Simulation summary

HISS gives V_O near the m-HfO2(001)/a-SiO2 interface (distance from interface 2 into m-HfO2: 2.6 Å, site bonded to 4 hafnium atoms) (remark: one site in one model; the same calculation in HSE06 missed its lab check) a height of the +2/+1 charge-state transition level above the valence band maximum of monoclinic HfO2 of 4.43 eV and a height of the +1/0 charge-state transition level above the valence band maximum of monoclinic HfO2 of 4.66 eV.